Computed values

[DFT (r2SCAN)] Co in place of Si at the Σ9 (CSL) (221)[11̄0] symmetric tilt GB of fluorite CoSi₂, occupying an Si lattice site 2.4 Å away from the interface plane, one antisite in 1.27 nm² (remark: not checked against measurements; it has split into two defects; the antisite atom relaxes over 1 Å off that site): solute segregation energy, referenced to a substitutional site in bulk CoSi₂ (negative values favour segregation) = -0.71 eV
[DFT (r2SCAN)] Ta substituting for Si at the coincidence interface of Si-terminated CoSi2(111) with Ta-terminated WC-type TaN(0001), Si replaced by a solute atom 2.4 Å from the interface, coverage one solute per 0.86 nm², 7 and 12 surface cells matched, relative rotation 10.9°, TaN strained -2.2% and -2.2% (remark: not checked against measurements; an idealized interface, with no sites tried inside the TaN): solute segregation energy, referenced to a substitutional site in bulk CoSi₂ (negative values favour segregation) = -0.54 eV